Computed values

- HfNi₂Si₂ (I4/mmm): PBEsol unit-cell parameter a 3.711 angstrom, lattice parameter c 9.604 angstrom, density 8.840 g/cm³, average nearest-neighbor distance 2.365 angstrom, minimum first-shell distance around Ni 2.240 angstrom, maximum distance from Ni to its first-shell neighbors 2.240 angstrom
- NbWAl₁₀ (R3̄), uniaxially strained by +2% along [0001]: r2SCAN unit-cell parameter a 4.924 angstrom, lattice parameter c 26.88 angstrom, density 4.824 g/cm³, average nearest-neighbor distance 2.737 angstrom, minimum first-shell distance around Al 2.726 angstrom, maximum distance from Al to its first-shell neighbors 2.890 angstrom
- ordered Hf₀.₅Zr₀.₅MoN₂ (Pmm2), under biaxial strain of -2% in the (001) plane: r2SCAN unit-cell parameter a 2.937 angstrom, b-axis length 5.455 angstrom, lattice parameter c 5.273 angstrom, density 10.18 g/cm³, average nearest-neighbor distance 2.188 angstrom, minimum first-shell distance around N 2.179 angstrom
- 2H-SiC: PBEsol unit-cell parameter a 3.075 angstrom, lattice parameter c 5.047 angstrom, density 3.221 g/cm³, average nearest-neighbor distance 1.883 angstrom, minimum first-shell distance around Si 1.883 angstrom, maximum distance from Si to its first-shell neighbors 1.897 angstrom; vs experiment: a = 3.079, c = 5.053 Å (2H wurtzite, single crystal, X-ray diffraction), density 3.2 g/cm³ (2H wurtzite, single crystal, X-ray density, X-ray diffraction)
- SnMoS4 (P-6m2), +2.4% biaxial strain in the (0001) plane: rev-vdW-DF2 unit-cell parameter a 3.467 angstrom, lattice parameter c 11.94 angstrom, density 4.581 g/cm³, average nearest-neighbor distance 2.538 angstrom, minimum first-shell distance around Sn 2.586 angstrom, maximum distance from Sn to its first-shell neighbors 2.586 angstrom
- Cd₆S₂Se₃Te (P31m): PBEsol unit-cell parameter a 7.432 angstrom, lattice parameter c 7.003 angstrom, density 5.468 g/cm³, average nearest-neighbor distance 2.590 angstrom, minimum first-shell distance around Se 2.635 angstrom, maximum distance from Se to its first-shell neighbors 2.644 angstrom
- Y10FeTl3 (P63/mmc): PBE unit-cell parameter a 9.790 angstrom, lattice parameter c 9.662 angstrom
- ordered KTa₀.₅Nb₀.₅O₃ (P4/mmm): PBE unit-cell parameter a 4.027 angstrom, lattice parameter c 8.054 angstrom, density 5.696 g/cm³, average nearest-neighbor distance 2.178 angstrom, minimum first-shell distance around K 2.840 angstrom, maximum distance from K to its first-shell neighbors 2.855 angstrom